HISS run on an N vacancy near the interface of Si3N4 on the polar faces of GaN, 0.8 Å into the GaN from interface 2, the N face, (000-1), of GaN against Si3N4, total charge +1, reaction: the N vacancy + H2 → 2 H on its cations (remark: one path at one site in one model; the H2 is bound to the site; not checked against measurements) finished: forward activation energy = 0.06 eV, backward barrier = 1.56 eV, energy change of the reaction (products minus reactants) = -1.50 eV
HSE06 hybrid DFT run on normal O site near the interface of an amorphous Al2O3 film on amorphous InGaZnO4, 3.2 Å into the amorphous Al2O3 from interface 1, total charge +1, reaction: O-H → H on another O, sought towards the channel's middle (remark: one path at one site in one model; not checked against measurements) finished: forward activation energy = 0.81 eV
r²SCAN+rVV10 run on vacant O site near the boundary between non-crystalline HfO2 and non-crystalline In3GaZn2O8, 6.3 Å into the amorphous In3GaZn2O8 from interface 2, total charge 0, reaction: the O vacancy + H2 → 2 H on its cations (remark: one path at one site in one model; may include a change elsewhere in the stack; not checked against measurements) finished: forward activation energy = 0.68 eV, backward barrier = 1.01 eV, energy change of the reaction (products minus reactants) = -0.33 eV
r²SCAN+rVV10 run on host Si-O bond close to the interface of an amorphous SiO2 film on amorphous InGaZnO4, 0.4 Å into the amorphous InGaZnO4 from interface 1, total charge 0, reaction: Si-O + H2 → Si-H + H-O (remark: one path at one site in one model; not checked against measurements) finished: forward activation energy = 1.74 eV, backward barrier = 1.82 eV, energy change of the reaction (products minus reactants) = -0.08 eV
HISS run on C dangling bond back-bonded to three Si atoms near the interface of SiO2 on the polar (0001) and (000-1) faces of 4H-SiC, 0.8 Å into the 4H-SiC from interface 2, the C face, (000-1), of 4H-SiC against SiO2, total charge +1, reaction: among the atoms of C-H + H in a bond of the channel, a step that breaks C-H and Si-H and forms C-H and C-Si (remark: one path at one site in one model; a more direct path may be much lower; the reactants have a lower arrangement; the same calculation in HSE06 missed its lab check) finished: forward activation energy = 0.85 eV
HISS run on SiO2 on strained Si0.5Ge0.5(001), lattice-matched in-plane to Si, Si dangling bond (backed by two Si and one Ge, a centre of the Pb family) near the interface, 0.9 Å into the Si0.5Ge0.5 from interface 1, total charge +1, reaction: Si-H + H in a bond of the channel → bare Si + H2 (remark: one path at one site in one model; the same calculation in HSE06 missed its lab check) finished: forward activation energy = 1.59 eV, backward barrier = 0.85 eV, energy change of the reaction (products minus reactants) = 0.74 eV
HSE06 hybrid DFT run on normal O site near the interface of an amorphous Al2O3 film on amorphous In3GaZn2O8, 2.0 Å into the amorphous Al2O3 from interface 1, total charge +1, reaction: O-H → H on another O, sought towards the channel's middle (remark: one path at one site in one model; not checked against measurements) finished: forward activation energy = 1.83 eV, backward barrier = 1.06 eV, energy change of the reaction (products minus reactants) = 0.78 eV
HSE06 hybrid DFT run on an As dangling bond (backed by two Ga and one Al) near the interface of Al2O3 on As-terminated GaAs(001), 1.0 Å into the GaAs from interface 2, the lower As-terminated (001) face of GaAs against Al2O3, total charge +1, reaction: As-H + H on an anion → bare As + H2 (remark: one path at one site in one model; the bonds that change differ from those named; an end point may not be fully relaxed; more than one step, with one saddle converged; the path dips below its start; the reactants have a lower arrangement; not checked against measurements) finished: forward activation energy = 0.36 eV
HSE06 hybrid DFT run on a regular O atom near the interface of amorphous Al2O3 on amorphous InGa3Zn2O8, 2.4 Å into the amorphous InGa3Zn2O8 from interface 1, total charge +1, reaction: O-H → H on another O, sought towards the channel's middle (remark: one path at one site in one model; not checked against measurements) finished: forward activation energy = 0.05 eV, backward barrier = 0.18 eV, energy change of the reaction (products minus reactants) = -0.13 eV
r²SCAN+rVV10 run on N-Ga2Al dangling bond near the polar Al0.25Ga0.75N/Si3N4 interfaces, 1.0 Å into the Al0.25Ga0.75N from interface 2, the N face, (000-1), of Al0.25Ga0.75N against Si3N4, total charge 0, reaction: N-H + H′2 → N-H′ + HH′ (remark: one path at one site in one model; an end point may not be fully relaxed; more than one step, with one saddle converged; not checked against measurements) finished: forward activation energy = 1.57 eV
r²SCAN+rVV10 run on Si4O5N2/Si(001) interface with a nearby oxygen vacancy, 1.9 Å into the amorphous Si4O5N2 from interface 1, total charge 0, reaction: among the atoms of Si-Si + H2O, a step that breaks Si-Si and O-H and forms Si-H and Si-H (remark: one path at one site in one model; a more direct path may be much lower; not checked against measurements) finished: forward activation energy = 0.84 eV, backward barrier = 0.68 eV
HSE06 hybrid DFT run on a Si dangling bond (backed by three O) near the interface of SiO2 on Si(001) (model 2), 2.6 Å into the amorphous SiO2 from interface 1, total charge 0, reaction: Si• + NH3 → Si-NH2 + H (remark: one path at one site in one model; the released atom ends up bonded, not free; an end point may not be fully relaxed; a higher saddle may be missing; more than one step, with one saddle converged; not checked against measurements) finished: forward activation energy = 0.53 eV